crystal; space group; system; method; remark; result
hexafluorobutadiene adsorbed on Ru(0001), with a quarter layer of O in hcp hollows (2×2); -; coverage 0.99 per nm², reacted: split into F (on Ru) and C4F5 (on O and Ru), 1 C-F bond opened; r2SCAN+rVV10; "not checked against measurements; other products may be lower"; reactive adsorption energy from the gas (negative if exothermic) -3.12 eV
cubic diamond (C); -; substitutional lanthanum atom (LaC), in the growth that favours it most, with chemical potentials relative to the elements of -1.17 eV for La and 0.12 eV for C; r2SCAN with HSE06 band edges; "not converged with the cell's size; not checked against measurements"; "formation energy with Fermi level at valence band top (charge +1) 19.73 eV; formation energy with Fermi level at valence band top (charge 0) 21.98 eV; formation energy with Fermi level at valence band top (charge -1) 24.89 eV; formation energy with Fermi level in mid gap 21.98 eV"
NH on the hydroxylated (0001) face of alpha-phase Al2O3 bearing 15.3 bridging OH nm⁻²; -; coverage 0.73 per nm², intact; r2SCAN+rVV10; at best metastable, as a reacted form is lower in r2SCAN+rVV10; "shortest bond from adsorbate N to surface O 1.53 Å; shortest hydrogen bond (O-H···N, from the surface's H to the acceptor) 1.72 Å; largest change in N-H bond length on adsorption -0.018 Å"
amorphous 2:1:2 indium-gallium-zinc oxide; -; "In atom (neighbours O at 2.13, 2.17, 2.18, 2.18, 2.28 and 2.47 Å; nearest metal In at 3.09 Å; 4.49 Å from the defect) at an O vacancy (charge +1; the missing O was bonded to 2 In, 1 Ga and 1 Zn; nearest metals Ga at 1.8 Å, Zn at 1.9 Å, In at 2.7 Å, In at 2.7 Å and Zn at 3.3 Å)"; r2SCAN; "not checked against measurements; a learned potential made the glass; this method's Ga and In couplings were 30 to 70% too small in two measured radicals; the isotropic part lacks core polarization; this form is never the stable one in HSE06"; "isotropic ¹¹⁵In hyperfine coupling 72.2 MHz; principal ¹¹⁵In hyperfine value (smallest in size) 70.6 MHz; principal ¹¹⁵In hyperfine value (middle in size) 70.8 MHz; principal ¹¹⁵In hyperfine value (largest in size) 75.1 MHz"
an adatom of Al on free-standing monolayer 1T-ZrS2; -; -; rev-vdW-DF2; "a shallow level, mostly set by the cell's size; depends on the cell's size; such values missed their lab check"; "transition level above valence band (+1/0) 0.94 eV; transition level below conduction band (+1/0) 0.20 eV; transition level relative to the vacuum level (+1/0) -5.66 eV"
CH3CCH on Si-terminated NiSi2(111); -; -; detailed balance with unit sticking on optB88-vdW//rev-vdW-DF2; the same calculation in rev-vdW-DF2 missed its lab check on binding energies; "log10 of the desorption rate constant in s⁻¹ (200 °C) -0.3; log10 of the desorption rate constant in s⁻¹ (300 °C) 2.8; log10 of the desorption rate constant in s⁻¹ (400 °C) 5.0"
wurtzite Al0.67Sc0.33N with Be on 12.5% of the cation sites and compensating vacancies on 4.17% of the N sites; -; stress-free, one quasi-random Al26Sc16Be6N46 cell; LDA; -; "static permittivity perpendicular to c (at fixed strain) 10.24; static permittivity along c (at fixed strain) 16.43"
Lu4NiGa12 intermetallic; Im-3m, #229; r2SCAN structure; r2SCAN + Boltzmann transport with a constant mean free path; "this method missed its lab check; the mean Hall coefficient's sign depends on the scattering that is assumed; the bands' parts of the mean Hall coefficient nearly cancel, so unequal scattering could change even its sign"; ordinary weak-field Hall coefficient at 295 K (negative if electron-like) 2.11 ×10⁻¹⁰ m³/C